Computed values

| Formula | Space group | Case | Functional | Remark | net magnetization [μB per atom] |
|---|---|---|---|---|---|
| rhombohedral RuTlF6 (11-20) | R-3m | 15.5 Å film | HISS | - | 0.38 |
| trigonal Fe2Co3Ga | P-3m1 | - | r2SCAN meta-GGA | - | 1.67 |
| tetragonal Ru4FeGa5 (110) | P4/mmm | 4.2 Å film | HSE06 hybrid DFT | - | 0.64 |
| Co2Pd2Ni | I4mm | (110) surface, 7.4 Å film | HSE06 hybrid DFT | - | 1.11 |
| orthorhombic GdRhSi | Pnma | - | HSE06 hybrid DFT | - | 2.41 |
| tetragonal TaTi2O6 (001) | P42/mnm | 13.4 Å film | HSEsol | - | 0.11 |
| orthorhombic FePd5 (010) | Cmmm | 11.4 Å film | r2SCAN meta-GGA | - | 0.88 |
| tetragonal Co2PtSi2 (100) | P4/mbm | 6.6 Å film | DFT (PBEsol) | - | 0.15 |
| CrCo2Ge | Fm-3m | (110) surface, 6.0 Å film | DFT (PBEsol) | - | 0.56 |
| monoclinic MnSe2O5 (001) | C2/c | 7.6 Å film | r2SCAN meta-GGA | - | 0.62 |
| Eu2H3Br | P-3m1 | - | r2SCAN-L | - | 2.33 |
| LTO La2NiO4 | - | - | r2SCAN meta-GGA | - | 0.26 |
| tetragonal Mn2B (101) | I4/mcm | 4.7 Å film | DFT (PBEsol) | doubtful | 1.00 |
| Mn6Co5Ni | Immm | (001) surface, 18.0 Å film | r2SCAN+rVV10 | - | 2.29 |
| trigonal AgMnSe2 (11-20) | P-3m1 | 7.5 Å film | HSE06 hybrid DFT | - | 1.00 |
| MnRu2Sn | Fm-3m | (110) surface, 4.3 Å film | r2SCAN meta-GGA | not the ground state; doubtful | 0.52 |